First-principles data

- ReFe4 intermetallic (I4/mmm): SCAN (remark: doubtful: it includes the strain energy of another functional's geometry) formation energy per atom -0.03 eV atom⁻¹
- AlBPSb (P3m1): GGA-PBEsol electron band mass 0.26 m0
- MnFe2Co3 intermetallic (P4/mmm), biaxial ε∥ = -1.2%, (110) plane: r²SCAN lattice strain perpendicular to the (110) planes 0.680 %
- β-PbO2 (P4_2/mnm), ε_[100] = -1.5%, uniaxial: GGA-PBEsol E(ε) − E(0) 0.523 meV per atom, σ_uniaxial (tensile > 0) -0.806 GPa
- NbRh3Al2 intermetallic (P4/mmm): LDA DOS within ~0.2 eV of EF 0.352 states/eV per atom
- GeVAsO6 (P312): r²SCAN crystal density 4.923 g cm⁻³, ⟨dNN⟩ 1.890 Å, unit-cell parameter a 4.919 Å, lattice parameter c 4.739 Å, avg. NN distance at the Ge site (6 neighbors) 2.284 Å
- Mg3NiO4 (magnesium nickel oxide) (Pm-3m), uniaxially strained by +3% along [110], zero transverse strain: GGA-PBEsol magnetization M 0.00 μB/atom
- β-cristobalite SiO2 (I-42d), +1.5% biaxial strain in the (110) plane: GGA-PBEsol E(ε) − E(0) 1.723 meV per atom, half-trace of the in-plane stress tensor (compression negative) 1.194 GPa